DFT results

Formula, Space group, Case, Method, Remark, Energy of formation [eV per atom], experimental value
F2 I1 Na1 Sn1, "P2_1/m, no. 11", -, PBEsol, -, -1.97, -
HfVMo2N2, Amm2, -, r²SCAN, -, -0.72, -
Co3 Y1, "R-3m, no. 166", -, SevenNet-l3i5 (machine-learned potential), -, -0.20, -
Sr2AgGa, R3m, -, PET-OMat-S (machine-learned potential), -, -0.30, -
Ba1 Ni4 O8, "R-3m, no. 166", -, PBEsol, -, -1.19, -
Ti2Co4AlIr, P4/mmm, -, optB86b-vdW, doubtful: it includes the strain energy of another functional's geometry, -0.52, -
Au3 Cr1, "Pm-3m, no. 221", -, PET-OMat-S (machine-learned potential), -, 0.04, -
LiAgIn2Se4, I-4, -, r²SCAN, -, -0.79, -
Ba2 Ga7 Sn1, "P-4m2, no. 115", -, PBEsol, -, -0.46, -
B3 Mn2, "Cmcm, no. 63", ferromagnetically ordered, PBEsol, -, -0.42, -
Au3 Ba1 Ga1, "I4mm, no. 107", -, MACE-MPA-0 (machine-learned potential), -, -0.57, -
Ag3 Co1 Cu4, "Pmm2, no. 25", -, PBEsol, -, 0.21, -
VS, P63mc, -, optPBE-vdW, doubtful: it includes the strain energy of another functional's geometry, -0.64, VS (phase not stated): formation enthalpy = -188 kJ/mol (298 K)
Pt2PdFe3, P3m1, -, r²SCAN, -, -0.12, -
NbSe, P-6m2, -, PBEsol, -, -0.67, -
Co3 Fe12 Ni1, "Pm-3m, no. 221", -, PBEsol, -, 0.00, -
Nb1 S6 Sn2, "R-3, no. 148", -, MS1, doubtful: it includes the strain energy of another functional's geometry, -0.53, -
As1 Cr1 Zr1, "Pnma, no. 62", -, r²SCAN, -, -0.81, -
Au2 In2 Ni1, "P-3m1, no. 164", -, PET-OMat-S (machine-learned potential), -, -0.06, -
Al4 Nb3, "Immm, no. 71", -, rMS-RPBEl, -, -0.24, -
Co4 Ni1 S8 V1, "R3m, no. 160", -, r²SCAN+rVV10, doubtful: it includes the strain energy of another functional's geometry, -0.73, -
Al1 Mn5 Pb2, "I4/mmm, no. 139", -, vdW-DF-cx, doubtful: it includes the strain energy of another functional's geometry, 0.46, -
F2 Mn1 S6, "C2/m, no. 12", -, rev-vdW-DF2, -, -0.71, -
B4 In1 N1 P4, "R3m, no. 160", -, PBEsol, -, -0.15, -